PBEsol on r2SCAN geometries predicts that Cr diffusion via vacancies in rhodium silicide (Pnma) (substitutional on the Rh site, paired with a Rh vacancy, b < a < c setting) (remark: the same calculation in r2SCAN missed its lab check; an upper bound) has an activation energy of diffusion at a fixed vacancy concentration of 2.80 eV.

ωB97M-V//ωB97X-D3(BJ) gives the gas-phase dissociation AlCl(NMe2)⁺ → AlCl + NMe2⁺ (rearranged) (remark: not checked against measurements) a dissociation energy at 0 K of 0.46 eV.

RPBE//rev-vdW-DF2 predicts that the reaction H2O* + O* → 2 OH* on Mo(110) precovered with 8.0 O per nm² (1.12 nm² cell) (remark: the layer rearranges into a higher form than its reference, and a lower one may exist) has an activation barrier from the separately adsorbed reactants of 0.65 eV, a reverse activation barrier from the separately adsorbed products of 0.70 eV and an energy of the transition state less that on the clean surface, both relative to the gas of 0.77 eV.

LAK with a full core hole on r2SCAN geometries gives an O atom (neighbours Ga at 1.83 Å (which has 4 O), Ga at 2.07 Å (5 O), In at 2.26 Å (6 O), In at 2.45 Å (6 O)) in amorphous In-Ga-Zn oxide (In:Ga:Zn = 4:1:1) (defect-free, quenched sample 6, 1 eV broadening, energy scale calibrated to ZnO's measured peak) (remark: such values missed their lab check; a learned potential made the glass) an onset of the O K-edge absorption (where the cross-section reaches 0.25 Mb) of 532.18 eV, a centroid of the O K-edge absorption (over 528 to 548 eV) of 538.35 eV, a peak energy of the O K-edge absorption (1st of 4 peaks) of 533.9 eV, a peak energy of the O K-edge absorption (2nd of 4 peaks) of 535.2 eV, a peak energy of the O K-edge absorption (3rd of 4 peaks) of 537.9 eV and a peak energy of the O K-edge absorption (4th of 4 peaks) of 541.5 eV.

RPBE//rev-vdW-DF2 gives the dissociation of adsorbed Co(acac) into Co* and acac* on Co/Si-terminated CoSi$_2$(110) (acac: acetylacetonate) (remark: this method puts whole depositions too far uphill) a reaction energy (each species adsorbed separately) of -0.80 eV.

rev-vdW-DF2 predicts that an ordered monolayer of the amine C12H27N (R-NH2 → RNH2*, R = dodecyl) on pristine (110) surface of rutile TiO$_2$ (3.49 molecules per square nanometre, with 2 in the computational cell) (remark: sensitive to the slab's thickness) has a number of gauche bonds in the tails of 0 per cell, a mean number of bonds to the surface of 1 per molecule and a mean bond length from the molecule's N to the surface's Ti of 2.33 Å.

r2SCAN predicts that an In atom (neighbours O at 2.17, 2.20, 2.20, 2.23, 2.30 and 2.45 Å; nearest metal In at 3.03 Å) in amorphous In-Zn oxide (In:Zn = 1:1) (defect-free, quenched sample 5) (remark: not checked against measurements; a learned potential made the glass) has an initial-state In 1s binding-energy shift (relative to its element's mean in the defect-free film) of 0.50 eV.

transition-state theory on PBEsol predicts that a single Al adatom at a B step (with a triangular microfacet) of Pt(111) (remark: the same calculation in r2SCAN+rVV10 missed its lab check on barriers) has a rate per path of hopping on the terrace (25 °C) of 1.9e+08 s⁻¹, a rate per path of hopping on the terrace (100 °C) of 1.4e+09 s⁻¹, a rate per path of hopping on the terrace (250 °C) of 1.4e+10 s⁻¹ and a rate per path of hopping on the terrace (400 °C) of 5.1e+10 s⁻¹.

ωB97M-V/SMD//B3LYP-D4 predicts that the first intermediate in the aqueous cleavage of the Si-O bond of Si(OH)3-OH by water (helped by H2PO4⁻) (3 further explicit waters, etchant at 1 mol/L, associative path; at this point: adduct) has a Si-O Wiberg bond order (bond to the leaving group) of 0.70, an intrinsic atomic orbital charge on the central Si of 1.86 e and an intrinsic atomic orbital charge on the leaving O of -0.92 e.

rev-vdW-DF2 predicts that Hf(HN(CH3)2)CpN adsorbed on Hf/N-terminated HfN(100) (remark: this method missed its lab check) has a formation energy (against Hf(s), CH4(g), NH3(g) and H2(g)) of 4.92 eV.

rev-vdW-DF2 predicts that the surface reaction NH$_3$* + F* → NH$_2$* + HF* on an Al/Cu-terminated η2-CuAl(001) slab in the b < c < a axis setting (remark: this method missed its lab check; a lower minimum lies just before the saddle) has an activation barrier from the separately adsorbed reactants of 1.75 eV.

r2SCAN predicts that the F-43m AlP host with sulfur incorporated at 3.12% of the phosphorus lattice positions (7.6×10²⁰ cm⁻³) (periodically doped with neutral impurities, r2SCAN cell parameters from before doping, excluding SOC) (remark: not checked against measurements) has a Fermi level above the conduction band edge (undoped host with as many electrons in jellium) of 0.353 eV.

r2SCAN-D4/SMD//B3LYP-D4 gives the aqueous cleavage of the Si-N bond of Si(NHSiH3)F2-NHSiH3 (a cluster model of silicon nitride) by H2F3⁻ (3 further explicit waters, etchant at 1 mol/L, associative path) (remark: this method missed its lab check) a Gibbs energy of the third intermediate relative to the separated reactants (adduct, 25 °C) of -37.1 kJ/mol, a Gibbs energy of the fourth intermediate relative to the separated reactants (adduct, 25 °C) of -87.1 kJ/mol and a Gibbs energy of the product complex relative to the separated reactants (25 °C) of -110.4 kJ/mol.

r2SCAN predicts that a Ga atom (bonded to 4 O and 1 H; to 5 O without the defect; 1.85 Å from the defect) at interstitial H (charge -1; as H on metal; nearest metals In at 1.8 Å, Ga at 1.9 Å, In at 2.5 Å, Zn at 2.6 Å and In at 3.2 Å) in a-In–Ga–Zn–O with cation ratio In:Ga:Zn = 2:3:1 (remark: such values missed their lab check; a learned potential made the glass; usually not the lowest form at this charge) has a quadrupole coupling C_Q of ⁷¹Ga of 27.3 MHz and a field-gradient asymmetry η of 0.10.

PBEsol ΔSCF on r2SCAN+rVV10 geometries predicts that an N atom (in C8H24N4Ta; bonded to 2 C and Ta, and to Al of the surface; one of 2 alike) of reacted Ta(NMe2)5 (split into C8H24N4Ta (on Al and N) and C2H6N (on Al)) on bare AlN(10-10) (coverage 0.59 per nm²) (remark: its lab check passed, but had no case like this; other products may be lower) has a core-level N 1s binding energy (from the vacuum level of the adsorbate-free surface, calibrated to one measured line) of 404.29 eV and a core-level N 1s binding-energy shift (relative to the substrate's own line) of 2.93 eV.

binary-encounter-Bethe (BEB) theory on G0W0 levels//ωB97X-D3(BJ) gives gaseous Se(iPr) (name: isopropylselenium) (remark: this method missed its lab check) a peak total electron-impact ionization cross section of 13.4 Å².

rev-vdW-DF2 predicts that the reaction AlCpCl* → Al(Cp)* + Cl* on Al-terminated NiAl(100) (remark: this method puts whole depositions too far uphill; an adsorbate's ring lies on the surface, and has nearly left its metal) has a reaction energy (each species adsorbed separately) of -0.12 eV.

PBEsol gives the band of the antisymmetric deformation of CH3 bonded to C (mixed with the antisymmetric deformation of CH3 bonded to N; scissor of CH2 bonded to C and N; 9 modes per cell) at the reacting site after the step Hf(NEtMe)4 → Hf(NEtMe)3* + NEtMe* on clean Ge(100)-p(2×2) with buckled dimers (lateral cell size 1.3 nm²) (remark: not checked against measurements; another conformer than in r2SCAN+rVV10; the product may have lower forms) an infrared intensity (per cell, field normal to the surface) of 11 km/mol.

HSE06 predicts that a pair made of Ti at the Hf position and F at the O position in baddeleyite-type hafnia (charge 0, spin 1/2, on the O site with 3 Hf at a mean 2.08 Å, about C1 symmetry, nucleus: Ti with 6 O at 2.00 to 2.32 Å and 1 F at 2.21 Å, part of the defect and with the most spin) (remark: transition-metal guests' couplings missed their lab check; much of the isotropic part may be the PAW potential's error; the orbital term is left out, and may be large) has a principal ⁴⁷Ti hyperfine value (smallest in size) of 26.6 MHz, a principal ⁴⁷Ti hyperfine value (middle in size) of 31.3 MHz, a principal ⁴⁷Ti hyperfine value (largest in size) of 83.6 MHz and a core-polarization part of the isotropic ⁴⁷Ti hyperfine coupling of 62.3 MHz.

DD-r2SCAN predicts that a pair made of a vacancy on the O sublattice and Mg at the Si position in alpha-quartz silicon dioxide (N↑ − N↓ equivalent to 0 μB at q = 0 and 1 μB at q = -1, higher-lying local minimum at q = -1) (remark: such values missed their lab check) has a relaxation energy (charge 0, from the geometry of charge -1) of 3.15 eV.

PBEsol on HSE06 geometries predicts that a pair made of Hf at the Ga position and Ca at the Ga position in β-gallium(III) oxide (C2/m) (charge +1, spin 1/2, on the Ga site with 6 O at a mean 2.00 Å and the Ga site with 6 O at a mean 2.00 Å, about C1 symmetry, nucleus: Ga with 6 O at 1.94 to 2.08 Å, 4.35 Å from the atom with the most spin) has a quadrupole coupling eQVzz/h of ⁶⁹Ga of 11.6 MHz and a net spin on the atom (in its Voronoi cell) of 0.000 electrons.

ωB97M-V/SMD//B3LYP-D4 predicts that the fourth transition state in the aqueous cleavage of the Si-N bond of SiF3-NHSi(OH)3 (a cluster model of silicon nitride) by acid hydrolysis with H3O⁺ (3 further explicit waters, etchant at 1 mol/L, associative path; at this point: Si-N breaks) has a Si-N Wiberg bond order (bond to the leaving group) of 0.15, an intrinsic atomic orbital charge on the central Si of 2.08 e and an intrinsic atomic orbital charge on the leaving N of -1.02 e.

r2SCAN predicts that the Fe interstitial in ceria (cerium dioxide) has a Bader charge of the Fe atom (defect charge +5) of 1.83 e, a Bader charge of the Fe atom (defect charge +3) of 1.46 e, a Bader charge of the Fe atom (defect charge +2) of 1.37 e and a Bader charge of the Fe atom (defect charge +1) of 1.11 e.

rev-vdW-DF2//r2SCAN+rVV10 gives the reaction In(CH3)3(g) → In(CH3)2* + CH3* (dissociative adsorption) at two neighbouring rebonded atoms at a step's foot (bare Si and bare Si) on Si(001)-(2×1):H surface with SB steps of the rebonded type, bare only at the reaction site (4.73 nm² slab cell) (remark: not checked against measurements) an adsorption energy before reaction (negative if bound) of -0.82 eV and a reaction energy (from the separated reactants to the product) of -3.22 eV.

PBEsol ΔSCF on HSE06 geometries predicts that an Al atom (bonded to 4 O at 1.87 to 2.08 Å; 1.7 Å from the defect's centre; 5.1 Å into the amorphous Al2O3 from the interface) at an O vacancy (charge 0; 3.5 Å into the amorphous Al2O3 from the interface) in a stack of Ge(001)–Al$_2$O$_3$ interface (remark: atoms' shifts narrowly missed their lab check; one small model of the interface; the frozen core made Al's shifts 12% off in test molecules) has a core-level Al 2p binding-energy shift (relative to the same atom without the defect) of -0.47 eV, an initial-state part of the Al 2p shift (relative to the same atom without the defect) of 0.33 eV and a final-state (screening) part of the Al 2p shift (relative to the same atom without the defect) of -0.80 eV.

harmonic transition-state theory on rev-vdW-DF2 predicts that the reaction H2O2* → OOH* + H* on Co(0001) (remark: this method missed its lab check on barriers; only an estimate, as no saddle converged; a reactant or product has no intact minimum; further bonds break past the saddle) has a log10 of the forward rate constant in s⁻¹ (200 °C) of 7.2, a log10 of the forward rate constant in s⁻¹ (300 °C) of 8.2, a log10 of the forward rate constant in s⁻¹ (400 °C) of 8.9 and a log10 of the reaction probability per collision from the gas (300 °C) of -2.4.

PBE0-D3(BJ)/SMD//B3LYP-D4 with 12 explicit outer waters predicts that the aqueous equilibrium [Hg(C2HO4)(H2O)5]⁺ ⇌ [Hg(C2O4)(H2O)3] + 2 H2O + H⁺ (ligand, in any protonation state: oxalate) (remark: the same calculation in ωB97M-V/SMD missed its lab check; the method's mean absolute error on like measurements is 2.2 log units) has a pKa at 25 °C of -1.5.

r2SCAN-D4/SMD//B3LYP-D4 predicts that aqueous HCl attack on the In-O bond joining In(OH)$_2$(H$_2$O) and OGa(OH)$_2$(H$_2$O) in a cluster model of an In/Ga/Zn/Sn oxide like IGZO or ITO (3 extra explicit H2O, [preassociated etchant] = 1 M, via initial coordination of the entering group to the metal) (remark: this method missed its lab check; the metal has fewer neighbors than in many solids, so may react far more easily than its film; the metal may hold too few waters; ωB97M-V's barriers on metals are below measured ones; forms with a further bridge, which can be much lower, were left out) has a Gibbs energy barrier at 25 °C (largest rise from the reactants or any minimum reached first) of 32.6 kJ/mol and a log10 of the Eyring rate per bond in s⁻¹ (25 °C, 1 mol/L of preassociated etchant) of 7.1.

r2SCAN+rVV10 predicts that a chlorine adatom on zinc (0001) (remark: this method missed its lab check on barriers) has a hopping diffusion barrier in the easiest direction of 0.053 eV.

r2SCAN predicts that N on O's site next to Si on La's site in hexagonal La2O3 (P-3m1) (charge 0, at a 4-fold site of O, C1 but nearly Cs symmetry, atom: the defect's N, with 1 Si, 3 La and 3 O as neighbours) has a single-atom (Einstein) wavenumber (stiffest axis, with all other atoms held) of 756 cm-1, a single-atom (Einstein) wavenumber (middle axis, with all other atoms held) of 399 cm-1 and a single-atom (Einstein) wavenumber (softest axis, with all other atoms held) of 366 cm-1.

PBEsol on HSE06 geometries gives Pd at the Si position in 4H-silicon carbide (4H polytype, charge -2, spin 1, on the hexagonal site of Si, about C3v symmetry, nucleus: Si with 4 C at 1.83 to 1.90 Å, 3.07 Å from the atom with the most spin, mean of 6 alike) (remark: the ground state is unsure) a net spin on the atom (in its Voronoi cell) of 0.029 electrons.

r2SCAN+rVV10 gives one Br atom on free-standing graphene with a six-atom hole (one ring) whose 6 rim atoms each carry one H (remark: r2SCAN+rVV10 missed the one such barrier measured) an energy relative to the free atom (at the transition state for passing through) of 1.12 eV, an energy relative to ½ Br2 (at the transition state for passing through) of 2.27 eV and an energy relative to an adatom on the pristine sheet (at the transition state for passing through) of 1.86 eV.